## amorphous mixed oxide of indium, gallium and zinc in the atomic proportions 5:1:3, Ga atom (bonded to 4 O; 3.32 Å from the defect) at interstitial H (charge -1; as H on metal; nearest metals Zn at 1.7 Å, In at 1.9 Å, In at 2.7 Å, In at 3.3 Å and Ga at 3.3 Å)
HSE06 on r2SCAN geometries results
remark: such values missed their lab check; a learned potential made the glass; usually not the lowest form at this charge
quadrupole interaction constant C_Q of the ⁷¹Ga nucleus: -14.5 MHz

## amorphous In-Ga oxide (In:Ga = 1:5), Ga atom (bonded to 4 O; 3.60 Å from the defect) at interstitial H (charge -1; as H on metal; nearest metals Ga at 1.7 Å, In at 1.8 Å, Ga at 2.3 Å, In at 2.8 Å and Ga at 3.6 Å)
HSE06 on r2SCAN geometries results
remark: such values missed their lab check; a learned potential made the glass; usually not the lowest form at this charge; the sign means little, as η is near 1
quadrupole interaction constant C_Q of the ⁷¹Ga nucleus: 21.9 MHz

## amorphous Ga-Zn-O with Ga:Zn = 1:2, Ga atom (bonded to 4 O; 3.73 Å from the defect) at an O vacancy holding one H (charge +1; as H on metal; the missing O was bonded to 1 Ga and 2 Zn; nearest metals Ga at 1.8 Å, Zn at 1.9 Å, Zn at 2.6 Å, Zn at 3.4 Å and Ga at 3.4 Å)
DFT-r2SCAN results
remark: such values missed their lab check; a learned potential made the glass; the sign means little, as η is near 1
quadrupole interaction constant C_Q of the ⁷¹Ga nucleus: -10.1 MHz
asymmetry parameter of the nuclear quadrupole interaction: 0.92

## amorphous In-Ga-Zn oxide (In:Ga:Zn = 5:1:6), Ga atom (bonded to 4 O at 1.83 to 1.87 Å), defect-free, quenched sample 5
DFT-r2SCAN results
remark: such values missed their lab check; a learned potential made the glass
quadrupole interaction constant C_Q of the ⁷¹Ga nucleus: 6.0 MHz
asymmetry parameter of the nuclear quadrupole interaction: 0.14